Computed values

Ba2Mg4Pt2Cu7 (R-3m); r2SCAN; shear modulus 26 GPa; modulus of elasticity 66 GPa
triclinic Sn2GeF6 (P-1); r2SCAN; shear modulus 9 GPa; modulus of elasticity 22 GPa
Ba3PaTa5O18 (P321); r2SCAN; shear modulus 36 GPa; modulus of elasticity 95 GPa
CaY3CuAu3Si4 (Cmcm); r2SCAN; shear modulus 44 GPa; modulus of elasticity 115 GPa
rhombohedral CsNi2Te3 (R-3m); r2SCAN+rVV10; shear modulus 16 GPa; modulus of elasticity 40 GPa
MgHf7C4N4 (R3m); LDA; shear modulus 196 GPa; modulus of elasticity 470 GPa
tetragonal TlCrO4Cl (P4/n); r2SCAN+U; shear modulus 10 GPa; modulus of elasticity 27 GPa
Ba2Sc8Ir5Cu3 (I4/mmm); PBEsol; shear modulus 26 GPa; modulus of elasticity 64 GPa
orthorhombic CoGa2 (Fddd); r2SCAN; shear modulus 51 GPa; modulus of elasticity 136 GPa
rhombohedral SrPtO3 (R-3); r2SCAN; shear modulus 36 GPa; modulus of elasticity 100 GPa
monoclinic Mo2CoAs3 (P21/m); r2SCAN; shear modulus 82 GPa; modulus of elasticity 206 GPa
monoclinic ScHfO3F (P21/c); r2SCAN+rVV10; shear modulus 85 GPa; modulus of elasticity 220 GPa